First-principles data

Crystal & Symmetry & Theory & Result \\
\hline
Ca3Pd3Al & Cmcm & r2SCAN & per-atom electron population of the occupied Pd(4d) states 9.6; centre of gravity of the occupied Pd 4d states with respect to the Fermi energy -3.23 eV; per-atom electron population of the occupied Al(3p) states 2.5; centre of gravity of the occupied Al 3p states with respect to the Fermi energy -2.67 eV \\
Cr2MnAuN & Pmm2 & r2SCAN & per-atom electron population of the occupied Cr(3d) states 4.9; centre of gravity of the occupied Cr 3d states with respect to the Fermi energy -2.28 eV; per-atom electron population of the occupied Mn(3d) states 5.4; centre of gravity of the occupied Mn 3d states with respect to the Fermi energy -3.39 eV; per-atom electron population of the occupied Au(5d) states 9.6; centre of gravity of the occupied Au 5d states with respect to the Fermi energy -5.25 eV \\
CrPt$_{12}$Ga$_{3}$ & P4/mmm, No. 123 & r2SCAN & per-atom electron population of the occupied Cr(3d) states 4.9; centre of gravity of the occupied Cr 3d states with respect to the Fermi energy -2.15 eV; per-atom electron population of the occupied Pt(5d) states 8.9; centre of gravity of the occupied Pt 5d states with respect to the Fermi energy -3.54 eV; per-atom electron population of the occupied Ga(4s) states 1.3; centre of gravity of the occupied Ga 4s states with respect to the Fermi energy -6.94 eV \\
Ca$_{3}$Co$_{2}$Te$_{2}$O$_{12}$ & P1, No. 1 & r²SCAN+U & per-atom electron population of the occupied O(2p) states 5.1; occupied O 2p band centre relative to the VBM -2.20 eV \\
Mo2TeSe2S & P3m1 & r²SCAN+rVV10 & per-atom electron population of the occupied Se(4p) states 4.2; centre of gravity of the occupied Se 4p states with respect to the Fermi energy -3.83 eV; per-atom electron population of the occupied S(3p) states 4.3; centre of gravity of the occupied S 3p states with respect to the Fermi energy -4.37 eV \\
KCoMoCl$_{6}$ & C2, No. 5 & r²SCAN+U+rVV10 & per-atom electron population of the occupied Cl(3p) states 5.5; occupied Cl 3p band centre relative to the VBM -2.41 eV \\
ZrCuSiAs-type LaMnAsO & - & r2SCAN & per-atom electron population of the occupied As(4s) states 1.7; occupied As 4s band centre relative to the VBM -10.78 eV; per-atom electron population of the occupied As(4p) states 4.2; occupied As 4p band centre relative to the VBM -2.60 eV; per-atom electron population of the occupied O(2p) states 4.7; occupied O 2p band centre relative to the VBM -3.73 eV \\
AgCrOF4 & P-1 & r²SCAN+U & per-atom electron population of the occupied F(2p) states 5.6; centre of gravity of the occupied F 2p states with respect to the Fermi energy -4.24 eV \\
C$_{2}$H$_{18}$MnN$_{2}$O$_{12}$S$_{2}$ & P$\bar{1}$, No. 2 & r²SCAN+U+rVV10 & per-atom electron population of the occupied N(2p) states 3.9; occupied N 2p band centre relative to the VBM -7.93 eV; per-atom electron population of the occupied H(1s) states 0.5; occupied H 1s band centre relative to the VBM -7.40 eV; per-atom electron population of the occupied Mn(3d) states 5.2; occupied Mn 3d band centre relative to the VBM -1.70 eV \\
Cr$_{3}$IrN & Pm$\bar{3}$m, No. 221 & r2SCAN & per-atom electron population of the occupied Cr(3d) states 4.8; centre of gravity of the occupied Cr 3d states with respect to the Fermi energy -2.40 eV; per-atom electron population of the occupied Ir(5d) states 8.0; centre of gravity of the occupied Ir 5d states with respect to the Fermi energy -2.74 eV; per-atom electron population of the occupied N(2p) states 4.2; centre of gravity of the occupied N 2p states with respect to the Fermi energy -6.33 eV \\
RhNbO4 & I41md & r2SCAN & per-atom electron population of the occupied Rh(4d) states 7.2; occupied Rh 4d band centre relative to the VBM -2.85 eV; per-atom electron population of the occupied Nb(4d) states 2.5; occupied Nb 4d band centre relative to the VBM -5.34 eV; per-atom electron population of the occupied O(2p) states 4.8; occupied O 2p band centre relative to the VBM -4.51 eV \\
YPdGa$_{2}$ & Cmcm, No. 63 & r2SCAN & per-atom electron population of the occupied Y(4d) states 2.0; centre of gravity of the occupied Y 4d states with respect to the Fermi energy -2.49 eV; per-atom electron population of the occupied Pd(4d) states 9.2; centre of gravity of the occupied Pd 4d states with respect to the Fermi energy -3.51 eV; per-atom electron population of the occupied Ga(4s) states 1.1; centre of gravity of the occupied Ga 4s states with respect to the Fermi energy -6.69 eV \\
CuInAl & P4/nmm, No. 129 & r2SCAN & per-atom electron population of the occupied Cu(3d) states 9.7; centre of gravity of the occupied Cu 3d states with respect to the Fermi energy -3.96 eV; per-atom electron population of the occupied In(5s) states 1.1; centre of gravity of the occupied In 5s states with respect to the Fermi energy -5.97 eV; per-atom electron population of the occupied In(5p) states 2.2; centre of gravity of the occupied In 5p states with respect to the Fermi energy -3.58 eV \\
Hf$_{2}$ZrRh$_{3}$ & P$\bar{3}$m1, No. 164 & r2SCAN & per-atom electron population of the occupied Hf(5d) states 2.8; centre of gravity of the occupied Hf 5d states with respect to the Fermi energy -3.18 eV; per-atom electron population of the occupied Zr(4d) states 2.9; centre of gravity of the occupied Zr 4d states with respect to the Fermi energy -2.68 eV; per-atom electron population of the occupied Rh(4d) states 8.3; centre of gravity of the occupied Rh 4d states with respect to the Fermi energy -3.26 eV \\
MgAg$_{14}$Sn & P4/mmm, No. 123 & r2SCAN & per-atom electron population of the occupied Ag(4d) states 9.9; centre of gravity of the occupied Ag 4d states with respect to the Fermi energy -4.91 eV; per-atom electron population of the occupied Sn(5s) states 1.6; centre of gravity of the occupied Sn 5s states with respect to the Fermi energy -7.67 eV; per-atom electron population of the occupied Sn(5p) states 3.3; centre of gravity of the occupied Sn 5p states with respect to the Fermi energy -3.54 eV \\
LaAgZn2Al & Imm2 & r2SCAN & per-atom electron population of the occupied La(5d) states 2.5; centre of gravity of the occupied La 5d states with respect to the Fermi energy -1.83 eV; per-atom electron population of the occupied La(4f) states 0.1; centre of gravity of the occupied La 4f states with respect to the Fermi energy -1.49 eV; per-atom electron population of the occupied Ag(4d) states 9.8; centre of gravity of the occupied Ag 4d states with respect to the Fermi energy -5.23 eV \\
NaAmTiO$_{4}$ & P2$_{1}$/m, No. 11 & r2SCAN & per-atom electron population of the occupied O(2p) states 4.9; centre of gravity of the occupied O 2p states with respect to the Fermi energy -4.18 eV \\
C$_{4}$H$_{20}$N$_{4}$O$_{6}$P$_{2}$Zn & P2$_{1}$/c, No. 14 & r²SCAN+rVV10 & per-atom electron population of the occupied C(2p) states 3.1; occupied C 2p band centre relative to the VBM -5.60 eV; per-atom electron population of the occupied P(3p) states 1.4; occupied P 3p band centre relative to the VBM -5.37 eV; per-atom electron population of the occupied O(2p) states 5.0; occupied O 2p band centre relative to the VBM -3.56 eV \\
ZrVFe & Imma, No. 74 & r2SCAN & per-atom electron population of the occupied Zr(4d) states 3.2; centre of gravity of the occupied Zr 4d states with respect to the Fermi energy -1.83 eV; per-atom electron population of the occupied V(3d) states 3.9; centre of gravity of the occupied V 3d states with respect to the Fermi energy -1.74 eV; per-atom electron population of the occupied Fe(3d) states 6.7; centre of gravity of the occupied Fe 3d states with respect to the Fermi energy -2.58 eV \\
Sr2Pd3Ga & P63/mmc & r2SCAN & per-atom electron population of the occupied Pd(4d) states 9.5; centre of gravity of the occupied Pd 4d states with respect to the Fermi energy -3.03 eV; per-atom electron population of the occupied Ga(4s) states 1.5; centre of gravity of the occupied Ga 4s states with respect to the Fermi energy -6.36 eV; per-atom electron population of the occupied Ga(4p) states 2.4; centre of gravity of the occupied Ga 4p states with respect to the Fermi energy -2.75 eV \\
tetragonal Heusler Rh$_{2}$FeSb & - & r2SCAN & per-atom electron population of the occupied Sb(5p) states 3.4; centre of gravity of the occupied Sb 5p states with respect to the Fermi energy -5.26 eV \\
LaNbSn & P4/nmm, No. 129 & r2SCAN & per-atom electron population of the occupied La(5d) states 2.2; centre of gravity of the occupied La 5d states with respect to the Fermi energy -1.49 eV; per-atom electron population of the occupied La(4f) states 0.1; centre of gravity of the occupied La 4f states with respect to the Fermi energy -1.08 eV; per-atom electron population of the occupied Nb(4d) states 4.2; centre of gravity of the occupied Nb 4d states with respect to the Fermi energy -1.38 eV \\
CaScO(BO$_{3}$) & Pnma, No. 62 & r2SCAN & per-atom electron population of the occupied Sc(3d) states 1.2; occupied Sc 3d band centre relative to the VBM -2.44 eV; per-atom electron population of the occupied B(2p) states 1.0; occupied B 2p band centre relative to the VBM -4.31 eV; per-atom electron population of the occupied O(2p) states 5.1; occupied O 2p band centre relative to the VBM -2.36 eV \\
PuAsOSe$_{2}$ & Pccm, No. 49 & r2SCAN & per-atom electron population of the occupied Pu(6d) states 1.4; centre of gravity of the occupied Pu 6d states with respect to the Fermi energy -4.58 eV; per-atom electron population of the occupied Pu(5f) states 5.1; centre of gravity of the occupied Pu 5f states with respect to the Fermi energy -1.48 eV; per-atom electron population of the occupied As(4s) states 1.8; centre of gravity of the occupied As 4s states with respect to the Fermi energy -10.96 eV \\
MgHf$_{2}$Mo & P4/mmm, No. 123 & r2SCAN & per-atom electron population of the occupied Hf(5d) states 3.1; centre of gravity of the occupied Hf 5d states with respect to the Fermi energy -1.66 eV; per-atom electron population of the occupied Mo(4d) states 5.5; centre of gravity of the occupied Mo 4d states with respect to the Fermi energy -1.68 eV \\
Hf$_{3}$Mo$_{2}$Pt & P$\bar{3}$m1, No. 164 & r2SCAN & per-atom electron population of the occupied Hf(5d) states 2.9; centre of gravity of the occupied Hf 5d states with respect to the Fermi energy -2.11 eV; per-atom electron population of the occupied Mo(4d) states 5.5; centre of gravity of the occupied Mo 4d states with respect to the Fermi energy -1.44 eV; per-atom electron population of the occupied Pt(5d) states 8.7; centre of gravity of the occupied Pt 5d states with respect to the Fermi energy -4.28 eV \\
Sr$_{2}$InRhO$_{6}$ & P2$_{1}$/c, No. 14 & r2SCAN & per-atom electron population of the occupied O(2p) states 5.0; occupied O 2p band centre relative to the VBM -2.67 eV \\
CaCu3Zn2 & Cmcm & r2SCAN & per-atom electron population of the occupied Cu(3d) states 9.8; centre of gravity of the occupied Cu 3d states with respect to the Fermi energy -3.11 eV; per-atom electron population of the occupied Zn(3d) states 10; centre of gravity of the occupied Zn 3d states with respect to the Fermi energy -7.56 eV \\
tusionite (MnSn(BO$_{3}$)$_{2}$) & - & r²SCAN+U & per-atom electron population of the occupied Mn(3d) states 5.1; occupied Mn 3d band centre relative to the VBM -1.96 eV; per-atom electron population of the occupied Sn(5s) states 0.7; occupied Sn 5s band centre relative to the VBM -8.38 eV; per-atom electron population of the occupied Sn(5p) states 0.9; occupied Sn 5p band centre relative to the VBM -5.96 eV \\
YPSe$_{2}$S$_{2}$ & P$\bar{1}$, No. 2 & r²SCAN+rVV10 & per-atom electron population of the occupied Y(4d) states 1.7; per-atom electron population of the occupied P(3p) states 2.9; per-atom electron population of the occupied Se(4p) states 4.5; occupied Se 4p band centre relative to the VBM -1.98 eV; per-atom electron population of the occupied S(3p) states 4.5; occupied S 3p band centre relative to the VBM -2.38 eV \\
In$_{3}$Te$_{4}$ & C2/m, No. 12 & r²SCAN+rVV10 & per-atom electron population of the occupied In(5s) states 1.2; centre of gravity of the occupied In 5s states with respect to the Fermi energy -5.53 eV; per-atom electron population of the occupied In(5p) states 1.7; per-atom electron population of the occupied Te(5s) states 1.7; centre of gravity of the occupied Te 5s states with respect to the Fermi energy -11.21 eV; per-atom electron population of the occupied Te(5p) states 4.3 \\
BaNi$_{4}$Ga$_{6}$ & P$\bar{6}$m2, No. 187 & r2SCAN & per-atom electron population of the occupied Ga(4p) states 2.3; centre of gravity of the occupied Ga 4p states with respect to the Fermi energy -3.70 eV \\